Calculated properties

When PbCaK$_{2}$Cl$_{6}$ (space group Fm$\bar{3}$m) is calculated with PBEsol, the index of refraction n for 193 nm light is 2.166, the extinction coefficient k at 193 nm is 1.170, the static refractive index n(0) averaged over directions is 1.713 and the n$_{e}$ − n$_{o}$ is 0.000. When PbCdSeTe (space group P4/nmm) (at 4 GPa) is calculated with r2SCAN, the index of refraction n for 193 nm light is 1.360 and the extinction coefficient k at 193 nm is 1.764. When Zn$_{2}$AgPt$_{3}$ (space group P4/mmm) is calculated with r2SCAN (remark: doubtful: two programs disagree under PBEsol), the index of refraction n for 193 nm light is 1.608. In the lab, ZnSiO3 (amorphous) shows a refractive index of 1.65 (at 589 nm). We ran PBEsol on ZnSiO$_{3}$ (zinc metasilicate) (space group Pnma) and found that its index of refraction n for 193 nm light is 2.417, its extinction coefficient k at 193 nm is 0.303 and its static refractive index n(0) averaged over directions is 2.018. When ZnNa$_{2}$SiSe$_{4}$ (space group I$\bar{4}$2m) is calculated with PBEsol, the index of refraction n for 193 nm light is 2.065, the extinction coefficient k at 193 nm is 1.630 and the static refractive index n(0) averaged over directions is 2.289. We ran PBEsol on Cs4BiPO5 (space group Cm) and found that its index of refraction n for 193 nm light is 1.668, its extinction coefficient k at 193 nm is 0.771 and its static refractive index n(0) averaged over directions is 1.933. When AgTa$_{2}$O$_{6}$ (space group P$\bar{1}$) is calculated with PBEsol, the index of refraction n for 193 nm light is 2.008 and the extinction coefficient k at 193 nm is 1.357. We ran PBEsol on Pd12AuPb3 (space group P4/mmm) (remark: doubtful: two programs disagree under PBEsol) and found that its index of refraction n for 193 nm light is 1.285. When K2CuAgHf2Te6 (space group Amm2) is calculated with PBEsol (remark: doubtful: two programs disagree under PBEsol), the index of refraction n for 193 nm light is 1.733. When SbGaO2Se (space group P4mm) is calculated with PBEsol, the index of refraction n for 193 nm light is 1.613, the extinction coefficient k at 193 nm is 2.045 and the static refractive index n(0) averaged over directions is 3.039. When Rb2Ga2PbSn (space group P4mm) is calculated with r2SCAN, the index of refraction n for 193 nm light is 0.418 and the extinction coefficient k at 193 nm is 1.602. When MoW$_{3}$O$_{12}$ (space group I4mm) is calculated with r2SCAN, the index of refraction n for 193 nm light is 1.389. We ran r2SCAN on GaPtMg (space group I4mm) (remark: doubtful: two programs disagree under PBEsol) and found that its index of refraction n for 193 nm light is 1.414. When Ta$_{5}$Nb$_{3}$ (space group P4/mmm) is calculated with PBEsol, the index of refraction n for 193 nm light is 1.000 and the extinction coefficient k at 193 nm is 2.971. When ζ′-SnAu$_{5}$ is calculated with r2SCAN (remark: doubtful: two programs disagree under PBEsol), the index of refraction n for 193 nm light is 1.492. We ran PBEsol on atokite (SnPd$_{3}$) (biaxial ε$_{∥}$ = +3%, (111) plane) (remark: doubtful: two programs disagree under PBEsol) and found that its index of refraction n for 193 nm light is 1.349. When In$_{4}$AgTa$_{5}$ (space group P4/mmm) (at 4 GPa) is calculated with r2SCAN, the index of refraction n for 193 nm light is 1.907 and the extinction coefficient k at 193 nm is 2.567. When Ni2GeO4 (space group Fd-3m) (at 7.5 GPa) is calculated with HSE06 (remark: doubtful: two programs disagree under PBEsol), the index of refraction n for 193 nm light is 2.114. When TiAl3-type Pd3In (space group I4/mmm) (+3.6% shear strain between [100] and [001]) is calculated with r2SCAN (remark: doubtful: two programs disagree under PBEsol), the index of refraction n for 193 nm light is 1.354. We ran MN12-SX on Sr3GeO (space group Pnma) (at 2 GPa) and found that its index of refraction n for 193 nm light is 1.229 and its extinction coefficient k at 193 nm is 1.356. When K2CuAuCl6 (space group I4/mmm) is calculated with r2SCAN, the index of refraction n for 193 nm light is 1.662 and the extinction coefficient k at 193 nm is 0.223. When In3Ga3AsSb5 (space group Pmm2) is calculated with r2SCAN (remark: doubtful), the index of refraction n for 193 nm light is 0.638. When NaBrF$_{2}$ (space group R$\bar{3}$m) (biaxial ε$_{∥}$ = -3.6%, (0001) plane) is calculated with PBEsol (remark: doubtful: two programs disagree under PBEsol), the index of refraction n for 193 nm light is 1.256 and the extinction coefficient k at 193 nm is 2.367. We ran PBEsol on Cu$_{5}$Ta (space group P$\bar{6}$2m) (remark: doubtful: two programs disagree under PBEsol) and found that its index of refraction n for 193 nm light is 1.149.